Calculations on a neutral Ti-on-Sc antisite defect (Ti(Sc)) (next to 4 Ti and 8 Zr) in Sc₂HfZr₄Ti [No. 123] (vs. pure elements, 32 atoms/cell) with r²SCAN+D3(BJ)-ATM yield a formation energy E_f of 0.06 eV.
With HSE, we obtain for the neutral Li vacancy (V(Li)) (site 1 of 2) in Li₂AgInCl₆ [No. 146] (vs. pure elements, 30 atoms/cell) (remark: doubtful: it includes the strain energy of another functional's geometry) a formation energy E_f of 4.67 eV.
With MACE-MPA-0 (machine-learned potential), we obtain for the neutral Cd vacancy (V(Cd)) (site 2 of 3) in ordered Cd₀.₇₅Hg₀.₂₅Te [No. 156] (vs. pure elements, 32 atoms/cell) a formation energy E_f of 1.46 eV.
With r²SCAN, we obtain for the neutral As vacancy (V(As)) (site 2 of 2) in Rb₂Cd₅As₄ [No. 63] (vs. pure elements, 44 atoms/cell) a formation energy E_f of 2.35 eV.
Calculations on a neutral Sn-on-Ti antisite defect (Sn(Ti)) (site 2 of 2) in Ti₂NbSn [No. 40] (vs. pure elements, 32 atoms/cell) with GGA-PBEsol yield a formation energy E_f of 0.45 eV.
With r²SCAN, we obtain for a neutral Al vacancy in AlBNP [Pmc21] (64-atom cell, from the pure elements) a formation energy E_f of 4.37 eV.
With LDA, we obtain for the neutral Zn vacancy (V(Zn)) (site 6 of 8) in ordered ZnSe₀.₅Te₀.₅ [No. 156] (vs. pure elements, 48 atoms/cell) (remark: doubtful: it includes the strain energy of another functional's geometry) a formation energy E_f of 2.07 eV.
Calculations on a neutral H interstitial in CaNi4Al8 [C2/m] (26-atom cell, from the pure elements) with r²SCAN yield a formation energy E_f of 0.20 eV.
With r²SCAN, we obtain for a neutral Hf-on-Ti antisite defect (Hf(Ti)) in HfTiMnRh [No. 99] (vs. pure elements, 32 atoms/cell) a formation energy E_f of 0.12 eV.
Calculations on a neutral Bi-on-Pd antisite defect (Bi(Pd)) in La₂Pd₂Bi [No. 127] (vs. pure elements, 30 atoms/cell) with GGA-PBEsol yield a formation energy E_f of 0.71 eV.
With GGA-PBEsol, we obtain for a neutral Hf-on-Sn antisite defect (Hf(Sn)) in Hf₄SnAsN₂ [No. 187] (vs. pure elements, 32 atoms/cell) (remark: doubtful) a formation energy E_f of 0.95 eV.
Calculations on a neutral Mg-on-Cd antisite defect (Mg(Cd)) in MgCdZn₂O₄ [No. 65] (vs. pure elements, 32 atoms/cell) with HSE (remark: doubtful: it includes the strain energy of another functional's geometry) yield a formation energy E_f of -3.73 eV.
With r²SCAN+D3(BJ), we obtain for a neutral Ti-on-V antisite (next to 4 Ir and 4 V) in TiV2Ir [F-43m] (32-atom cell, from the pure elements) a formation energy E_f of -0.15 eV.
With r²SCAN, we obtain for the neutral In vacancy (V(In)) in In₂TiO₅ [No. 63] (vs. pure elements, 48 atoms/cell) a formation energy E_f of 9.00 eV.
With AM05, we obtain for a neutral O interstitial in Sr2CaIn2As4 [P-1] (36-atom cell, from the pure elements) (remark: doubtful: it includes the strain energy of another functional's geometry) a formation energy E_f of -1.99 eV.
With r²SCAN, we obtain for the neutral In vacancy (V(In)) in InAl₅Sb₆ [No. 6] (vs. pure elements, 48 atoms/cell) (remark: doubtful) a formation energy E_f of 2.75 eV.
Calculations on neutral Kr at an interstitial site (Krᵢ) in Na₂NiFeF₇ [No. 74] (vs. pure elements, 44 atoms/cell) with GGA-PBEsol (remark: not the ground state) yield a formation energy E_f of 2.10 eV.
Calculations on a neutral N interstitial in SrCaSi [P31m] (27-atom cell, from the pure elements) with GAM (remark: doubtful: it includes the strain energy of another functional's geometry) yield a formation energy E_f of -0.75 eV.
With optB88-vdW, we obtain for the neutral Pt vacancy (V(Pt)) in Zr₂PtGa₃ [No. 194] (vs. pure elements, 36 atoms/cell) (remark: doubtful: it includes the strain energy of another functional's geometry) a formation energy E_f of 2.49 eV.
With r²SCAN, we obtain for the neutral Cd vacancy (V(Cd)) (site 1 of 2) in Mg₃Cd₂ZnSe₆ [No. 156] (vs. pure elements, 48 atoms/cell) (remark: doubtful) a formation energy E_f of 3.81 eV.
Calculations on a neutral Sn vacancy (next to 3 Se) in Sn3Ge5Se5Te3 [Pm] (32-atom cell, from the pure elements) with rVV10 yield a formation energy E_f of 1.93 eV.
With PET-MAD-S 1.6 (machine-learned potential), we obtain for a neutral Ti-on-Mg antisite defect (Ti(Mg)) (site 2 of 3) in Mg₃TiRh₄ [No. 123] (vs. pure elements, 32 atoms/cell) a formation energy E_f of -1.61 eV.
With PET-OMat-S (machine-learned potential), we obtain for neutral B at an interstitial site (Bᵢ) in Zr₄PN₂ [No. 63] (vs. pure elements, 28 atoms/cell) a formation energy E_f of 1.00 eV.
With BEEF-vdW, we obtain for the neutral Lu vacancy (V(Lu)) (site 2 of 2) in CaLu₂Po₄ [No. 10] (vs. pure elements, 28 atoms/cell) (remark: doubtful: it includes the strain energy of another functional's geometry) a formation energy E_f of 3.74 eV.